Computed values

With TM, we obtain for Cd$_2$MgTe$_3$ [Cmc2$_1$] (uniaxial strain ∥ [001]: -1.5%) an E$_{strain}$ of 1.194 meV/atom and an applied uniaxial stress (σ > 0 for tension) of -0.686 GPa.
Calculations on Zn$_2$MgO$_3$ [I-4m2] (under biaxial strain of +1% in the (001) plane) with rigid-ion Morse (force field) yield an E$_{strain}$ of 0.498 meV/atom and an average in-plane normal stress (+ tensile, − compressive) of 0.655 GPa.
Calculations on MgGeP$_2$O$_8$ [C2/m] (uniaxial strain ∥ [001]: -1%) with LDA yield an E$_{strain}$ of 0.406 meV/atom and an applied uniaxial stress (σ > 0 for tension) of -1.291 GPa.
With LDA, we obtain for wurtzite AlSb [P63mc] (-2.25% biaxial strain in the (0001) plane) an E$_{strain}$ of 11.86 meV/atom and an average in-plane normal stress (+ tensile, − compressive) of -3.029 GPa.
Calculations on Hg$_4$Se$_3$S [Amm2] (uniaxial strain ∥ [010]: -4.5%) with N12 yield an E$_{strain}$ of 6.858 meV/atom and an applied uniaxial stress (σ > 0 for tension) of -1.463 GPa.
Calculations on AlIn$_2$N$_3$ [P-3m1] (under biaxial strain of +1.6% in the (0001) plane) with r²SCAN yield an E$_{strain}$ of 7.997 meV/atom and an average in-plane normal stress (+ tensile, − compressive) of 7.286 GPa.
With B3LYP, we obtain for NaGaAs [C2/m] (-1% biaxial strain in the (001) plane) an E$_{strain}$ of 1.081 meV/atom and an average in-plane normal stress (+ tensile, − compressive) of -0.725 GPa.
With r²SCAN, we obtain for Ga$_3$InPSb$_2$As [Pmm2] (-3% axial strain along [001] at fixed cross-section) an E$_{strain}$ of 7.288 meV/atom and an applied uniaxial stress (σ > 0 for tension) of -2.978 GPa.
Calculations on AgHSe [Aem2] (under biaxial strain of +2% in the (100) plane) with r2SCAN+D3(BJ) yield an E$_{strain}$ of 1.248 meV/atom and an average in-plane normal stress (+ tensile, − compressive) of 0.471 GPa.
Calculations on half-Heusler TiPtGe [F-43m] (+1.5% uniaxial strain along [110]) with WC yield an E$_{strain}$ of 1.997 meV/atom and an applied uniaxial stress (σ > 0 for tension) of 2.684 GPa.
With PBEsol, we obtain for Zn$_2$CdMg$_2$O$_5$ [R-3m] (uniaxial strain ∥ [1-100]: +0.75%) an E$_{strain}$ of 0.328 meV/atom and an applied uniaxial stress (σ > 0 for tension) of 1.528 GPa.
With Tersoff (force field), we obtain for SiGe [P-4m2] (+3% axial strain along [100] at fixed cross-section) an E$_{strain}$ of 9.786 meV/atom and an applied uniaxial stress (σ > 0 for tension) of 4.830 GPa.
With SCAN, we obtain for BaSiN$_2$ [I-42d] (under biaxial strain of +2.4% in the (110) plane, other dimensions fixed) an E$_{strain}$ of 14.77 meV/atom and an average in-plane normal stress (+ tensile, − compressive) of 6.704 GPa.
Calculations on NbScO$_4$ [C2/m] (under biaxial strain of +2.4% in the (001) plane) with PBEsol yield an E$_{strain}$ of 16.06 meV/atom and an average in-plane normal stress (+ tensile, − compressive) of 7.491 GPa.
With PBEsol, we obtain for Al$_2$GaInO$_6$ [R-3] (+1% axial strain along [0001] at fixed cross-section) an E$_{strain}$ of 0.896 meV/atom and an applied uniaxial stress (σ > 0 for tension) of 2.697 GPa.
With r²SCAN, we obtain for Cu$_5$Ag [P4/mmm] (uniaxial strain ∥ [110]: -1.5%) (remark: doubtful: the k-mesh, or the interpolation on it, may be too coarse) an E$_{strain}$ of 0.878 meV/atom and an applied uniaxial stress (σ > 0 for tension) of -0.511 GPa.
With PBEsol, we obtain for Cd$_5$S$_2$Se$_3$ [R3m] (under biaxial strain of +1% in the (0001) plane, other dimensions fixed) an E$_{strain}$ of 2.054 meV/atom and an average in-plane normal stress (+ tensile, − compressive) of 1.208 GPa.
Calculations on 1T-TiS$_2$ (shear strain of +2.25% between the [11-20] and [1-100] directions) with r2SCAN+D3(BJ)-ATM yield an E$_{strain}$ of 1.871 meV/atom and a shear stress of 1.378 GPa.
Calculations on Y$_2$MgF$_8$ [C2/m] (uniaxial strain ∥ [010]: +1.5%) with PBEsol yield an E$_{strain}$ of 1.595 meV/atom and an applied uniaxial stress (σ > 0 for tension) of 2.638 GPa.
Calculations on Mg$_2$SrP$_2$ [P-3m1] (uniaxial strain ∥ [0001]: +1.6%) with PET-MAD-S 1.6+D3(BJ) (machine-learned potential) yield an E$_{strain}$ of 1.740 meV/atom and an applied uniaxial stress (σ > 0 for tension) of 1.495 GPa.
Calculations on Ge3Si [R3m] (-1% biaxial strain in the (0001) plane) with GFN1-xTB (tight binding) yield an E$_{strain}$ of 2.258 meV/atom and an average in-plane normal stress (+ tensile, − compressive) of -1.536 GPa.
With MACE-MPA-0 (machine-learned potential), we obtain for SnAu$_2$Ba$_2$ [Immm] (under biaxial strain of +1.5% in the (100) plane) an E$_{strain}$ of 2.323 meV/atom and an average in-plane normal stress (+ tensile, − compressive) of 0.776 GPa.
With GAM, we obtain for SnSiO$_4$ [I-4] (under biaxial strain of +4.5% in the (001) plane, other dimensions fixed) an E$_{strain}$ of 8.788 meV/atom and an average in-plane normal stress (+ tensile, − compressive) of 2.026 GPa.
With vdW-DF3-opt1, we obtain for delafossite CuYO$_2$ [R-3m] (under biaxial strain of -2% in the (11-20) plane) an E$_{strain}$ of 10.85 meV/atom and an average in-plane normal stress (+ tensile, − compressive) of -5.420 GPa.